Computed values

## TiSi2 (titanium disilicide) (space group #63), Sn in solid solution, Δμ_i ≤ 0 and vacancy E_f ≥ 0 as the only bounds on the rich limits, no limits from other compounds
r²SCAN results
remark: this method missed its lab check
activation energy for Si-vacancy-mediated diffusion at equilibrium under Ti-rich conditions, referenced to the most stable site: 0.62 eV
equilibrium activation energy for diffusion by the Si vacancy mechanism, relative to its most stable site (Si-rich limit): 1.33 eV

## RhSi (space group Pnma), dissolved Sb, rich limits set by the pure elements or spontaneous vacancies, ignoring other compounds
optB86b-vdW on r²SCAN geometries results
remark: the same calculation in r2SCAN missed its lab check
activation energy for Si-vacancy-mediated diffusion at equilibrium under Rh-rich conditions, referenced to the most stable site: 2.60 eV
equilibrium activation energy for diffusion by the Si vacancy mechanism, relative to its most stable site (Si-rich limit): 4.17 eV